Simulation summary

formula, symmetry, theory, result
KCu2(SO4)2(OH)2, C2/m, DFT (r2SCAN), electron DOS effective mass 7.7 m₀; CB effective density of states at 300 K 5.4e+20 cm^-3; absolute energy difference between the majority- and minority-spin conduction band edges 0.10 eV; hole effective mass mp* 4.6 m₀; hole DOS effective mass 3.0 m₀; effective density of states in the valence band at 300 K 1.3e+20 cm^-3
Cs6Br5, C2/m, r2SCAN+rVV10, electron DOS effective mass 2.2 m₀; CB effective density of states at 300 K 8.4e+19 cm^-3; energy distance to the next-lowest conduction band with the same spin orientation 0.49 eV; hole effective mass mp* 2.7 m₀; hole DOS effective mass 2.5 m₀; effective density of states in the valence band at 300 K 9.8e+19 cm^-3
Sr5NbN4F2, Amm2, DFT (r2SCAN), electron DOS effective mass 1.3 m₀; CB effective density of states at 300 K 3.6e+19 cm^-3; energy distance to the next-lowest conduction band with the same spin orientation 0.35 eV; hole effective mass mp* 1.4 m₀; hole DOS effective mass 1.4 m₀; effective density of states in the valence band at 300 K 4.2e+19 cm^-3
Fr3BiF7, Cm, DFT (r2SCAN), electron DOS effective mass 4.7 m₀; CB effective density of states at 300 K 2.6e+20 cm^-3; hole effective mass mp* 9.2 m₀; hole DOS effective mass 11 m₀; effective density of states in the valence band at 300 K 8.6e+20 cm^-3
Ag2CdF6, P-1, DFT (r2SCAN), electron DOS effective mass 15 m₀; CB effective density of states at 300 K 1.5e+21 cm^-3; energy distance to the next-lowest conduction band with the same spin orientation 0.01 eV; hole effective mass mp* 8.3 m₀; hole DOS effective mass 11 m₀; effective density of states in the valence band at 300 K 8.8e+20 cm^-3
Rb5UO6, C2/m, DFT (r2SCAN), electron DOS effective mass 12 m₀; CB effective density of states at 300 K 1e+21 cm^-3; hole effective mass mp* 8.7 m₀; hole DOS effective mass 8.3 m₀; effective density of states in the valence band at 300 K 6e+20 cm^-3
Cs2BiF6, Fm-3m, DFT (r2SCAN), electron DOS effective mass 5.0 m₀; CB effective density of states at 300 K 2.8e+20 cm^-3; hole effective mass mp* 9.8 m₀; hole DOS effective mass 8.4 m₀; effective density of states in the valence band at 300 K 6.1e+20 cm^-3
Ca5NbN4F2, Amm2, DFT (r2SCAN), electron DOS effective mass 0.96 m₀; CB effective density of states at 300 K 2.4e+19 cm^-3; energy distance to the next-lowest conduction band with the same spin orientation 0.48 eV; hole effective mass mp* 1.7 m₀; hole DOS effective mass 1.6 m₀; effective density of states in the valence band at 300 K 5.2e+19 cm^-3
Ba2BiF8, Imm2, DFT (r2SCAN), electron DOS effective mass 16 m₀; CB effective density of states at 300 K 1.6e+21 cm^-3; hole effective mass mp* 15 m₀; hole DOS effective mass 13 m₀; effective density of states in the valence band at 300 K 1.1e+21 cm^-3; splitting between the top valence band and the next same-spin band 0.92 eV
O, Fmmm, r2SCAN+rVV10, electron DOS effective mass 6.0 m₀; CB effective density of states at 300 K 3.6e+20 cm^-3; energy distance to the next-lowest conduction band with the same spin orientation 0.26 eV; hole effective mass mp* 4.0 m₀; hole DOS effective mass 6.5 m₀; effective density of states in the valence band at 300 K 4.2e+20 cm^-3
AgPdF6, P-1, DFT (r2SCAN), electron DOS effective mass 6.7 m₀; CB effective density of states at 300 K 4.3e+20 cm^-3
Ca5SbP2, I4/mcm, r2SCAN+rVV10, electron DOS effective mass 0.69 m₀; CB effective density of states at 300 K 1.4e+19 cm^-3; hole effective mass mp* 1.3 m₀; hole DOS effective mass 1.7 m₀; effective density of states in the valence band at 300 K 5.6e+19 cm^-3
CaAg2F6, P-1, r2SCAN+rVV10, electron DOS effective mass 21 m₀; CB effective density of states at 300 K 2.3e+21 cm^-3; energy distance to the next-lowest conduction band with the same spin orientation 0.00 eV; hole effective mass mp* 7.0 m₀; hole DOS effective mass 11 m₀; effective density of states in the valence band at 300 K 9e+20 cm^-3
K2Os(OH)6, P-1, DFT (r2SCAN), electron DOS effective mass 11 m₀; CB effective density of states at 300 K 9.6e+20 cm^-3; energy distance to the next-lowest conduction band with the same spin orientation 0.21 eV; hole effective mass mp* 5.9 m₀; hole DOS effective mass 5.8 m₀; effective density of states in the valence band at 300 K 3.5e+20 cm^-3
RbTeF6, R-3m, DFT (r2SCAN), electron DOS effective mass 3.8 m₀; CB effective density of states at 300 K 1.9e+20 cm^-3; energy distance to the next-lowest conduction band with the same spin orientation 0.10 eV; hole effective mass mp* 28 m₀; hole DOS effective mass 13 m₀; effective density of states in the valence band at 300 K 1.2e+21 cm^-3
Ca5P3, I4/mcm, r2SCAN+rVV10, electron DOS effective mass 1.4 m₀; CB effective density of states at 300 K 4.1e+19 cm^-3; energy distance to the next-lowest conduction band with the same spin orientation 0.00 eV; hole effective mass mp* 1.0 m₀; hole DOS effective mass 1.0 m₀; effective density of states in the valence band at 300 K 2.6e+19 cm^-3
Ag2NiGeS4, P1, DFT (r2SCAN), electron DOS effective mass 4.9 m₀; CB effective density of states at 300 K 2.7e+20 cm^-3; energy distance to the next-lowest conduction band with the same spin orientation 0.01 eV
SnSb3(PO4)4, Pm, DFT (r2SCAN), electron DOS effective mass 10 m₀; CB effective density of states at 300 K 8e+20 cm^-3; energy distance to the next-lowest conduction band with the same spin orientation 2.75 eV; hole effective mass mp* 6.0 m₀; hole DOS effective mass 10 m₀; effective density of states in the valence band at 300 K 8.4e+20 cm^-3
K5UO6, C2/m, DFT (r2SCAN), electron DOS effective mass 20 m₀; CB effective density of states at 300 K 2.2e+21 cm^-3; hole effective mass mp* 33 m₀; hole DOS effective mass 16 m₀; effective density of states in the valence band at 300 K 1.6e+21 cm^-3
SrF3, Cmcm, DFT (r2SCAN), electron DOS effective mass 9.3 m₀; CB effective density of states at 300 K 7.2e+20 cm^-3; energy distance to the next-lowest conduction band with the same spin orientation 0.04 eV; hole effective mass mp* 8.8 m₀; hole DOS effective mass 13 m₀; effective density of states in the valence band at 300 K 1.1e+21 cm^-3
Ba5NbN4F2, Amm2, DFT (r2SCAN), electron DOS effective mass 1.0 m₀; CB effective density of states at 300 K 2.7e+19 cm^-3; energy distance to the next-lowest conduction band with the same spin orientation 0.31 eV; hole effective mass mp* 3.3 m₀; hole DOS effective mass 4.8 m₀; effective density of states in the valence band at 300 K 2.7e+20 cm^-3
Li3Co2Fe2O8, P-1, r2SCAN+U, electron DOS effective mass 9.3 m₀; CB effective density of states at 300 K 7.1e+20 cm^-3; energy distance to the next-lowest conduction band with the same spin orientation 0.01 eV; hole effective mass mp* 3.7 m₀; hole DOS effective mass 4.9 m₀; effective density of states in the valence band at 300 K 2.8e+20 cm^-3
Rb2BiMg3F12, R-3m, DFT (r2SCAN), electron DOS effective mass 11 m₀; CB effective density of states at 300 K 9.7e+20 cm^-3; hole DOS effective mass 23 m₀; effective density of states in the valence band at 300 K 2.8e+21 cm^-3
Y2CoFeO6, C2/m, r2SCAN+U, electron DOS effective mass 0.81 m₀; CB effective density of states at 300 K 1.8e+19 cm^-3; energy distance to the next-lowest conduction band with the same spin orientation 0.22 eV; absolute energy difference between the majority- and minority-spin conduction band edges 0.54 eV; hole effective mass mp* 1.0 m₀; hole DOS effective mass 1.1 m₀
Sr4PaN4, C2/m, r2SCAN+rVV10, electron DOS effective mass 7.2 m₀; CB effective density of states at 300 K 4.8e+20 cm^-3; energy distance to the next-lowest conduction band with the same spin orientation 0.50 eV; hole effective mass mp* 5.1 m₀; hole DOS effective mass 6.5 m₀; effective density of states in the valence band at 300 K 4.1e+20 cm^-3
La7TcCl12, R-3, r2SCAN+rVV10, electron DOS effective mass 6.1 m₀; CB effective density of states at 300 K 3.7e+20 cm^-3; hole effective mass mp* 1.5 m₀; hole DOS effective mass 3.9 m₀; effective density of states in the valence band at 300 K 1.9e+20 cm^-3
TlCaFe2Br8, P1, r2SCAN+U+rVV10, electron DOS effective mass 16 m₀; CB effective density of states at 300 K 1.6e+21 cm^-3; energy distance to the next-lowest conduction band with the same spin orientation 0.02 eV; hole DOS effective mass 17 m₀; effective density of states in the valence band at 300 K 1.8e+21 cm^-3; splitting between the top valence band and the next same-spin band 0.64 eV